Q: What does rev-vdW-DF2 give for the reaction H2O* + O* → 2 OH* on Mo/N-terminated β-Mo2N(001) (remark: this method missed its lab check; no saddle, as the path falls straight to the products; the top lies below the separated reactants or products)?
A: The E_max(proposed path) − ΣE(separately adsorbed reactants) is -0.33 eV.

Q: What does optB88-vdW//rev-vdW-DF2 give for ZnCl + H → Zn + HCl (all species adsorbed on Ir(111)) (remark: the same calculation in rev-vdW-DF2 missed its lab check; no saddle was found on the path; the top lies below the separated reactants or products)?
A: The E_max(proposed path) − ΣE(separately adsorbed reactants) is 1.38 eV.

Task: estimate the r2SCAN+rVV10//rev-vdW-DF2 result for the reaction of adsorbed MoI with adsorbed H to give adsorbed Mo and adsorbed HI on the (321) surface of molybdenum (remark: the same calculation in rev-vdW-DF2 missed its lab check; no saddle, and the path may rise further; the top lies below the separated reactants or products).
Answer: E_max(proposed path) − ΣE(separately adsorbed reactants) 2.22 eV

Q: What does rev-vdW-DF2 give for the reaction of adsorbed HI with adsorbed O to form adsorbed OH and adsorbed I on copper (111) (remark: this method missed its lab check; probably too high; no saddle, as the path falls straight to the products; the top lies below the separated reactants or products)?
A: The E_max(proposed path) − ΣE(separately adsorbed reactants) is -0.15 eV.

Q: What does r2SCAN+rVV10//rev-vdW-DF2 give for AlBr + H → Al + HBr (all species adsorbed on W(110)) (remark: the same calculation in rev-vdW-DF2 missed its lab check; probably too high; no saddle, and the path may rise further)?
A: The E_max(proposed path) − ΣE(separately adsorbed reactants) is 2.50 eV.

Q: What does optB88-vdW//rev-vdW-DF2 give for the reaction Al(CH3)2* + RhCl3* → Al(CH3)2Cl* + RhCl2* on Al/Rh-terminated RhAl(110) (remark: the same calculation in rev-vdW-DF2 missed its lab check; close to its periodic image, so may depend on the cell's size; no saddle, as the path falls straight to the products; the top lies below the separated reactants or products)?
A: The E_max(proposed path) − ΣE(separately adsorbed reactants) is -0.30 eV.

Task: estimate the r2SCAN+rVV10//rev-vdW-DF2 result for AlCl + H → Al + HCl (all species adsorbed on Ru(0001)) (remark: the same calculation in rev-vdW-DF2 missed its lab check; no saddle was found on the path).
Answer: E_max(proposed path) − ΣE(separately adsorbed reactants) 2.41 eV

Q: What does rev-vdW-DF2 give for RuCl2(CO)3* + AlH3* → RuCl(CO)3* + AlH3Cl* on RuAl(100) (Al termination) (remark: this method missed its lab check; no saddle, as the path falls straight to the products)?
A: The E_max(proposed path) − ΣE(separately adsorbed reactants) is 0.21 eV.